DFT results

crystal, symmetry, case, theory, remark, ⁶⁹Ga quadrupole coupling constant [MHz], integrated spin magnetization in the atom's Voronoi volume [electrons]
gallium(III) nitride, -, "vacancy–vacancy defect pair (V_N–V_Ga), charge +3, spin 3/2, about Cs symmetry, nucleus: Ga with 4 N at 1.93 to 1.94 Å, 1.94 Å from the atom with the most spin, mean of 2 alike, the higher in isotropic coupling's size of 2 such", DD-PBE0 on HSE06 geometries, a state with opposed spins is lower; the ground state is unsure, 11.5, -0.004
beta-gallia, #12, "nitrogen dopant on an oxygen site, charge +2, spin 1/2, on the O site with 3 Ga at a mean 1.91 Å, about C1 symmetry, nucleus: Ga with 4 O at 1.79 to 1.96 Å, 2.8 Å from the atom with the most spin", r²SCAN on HSE06 geometries, -, 44.0, 0.000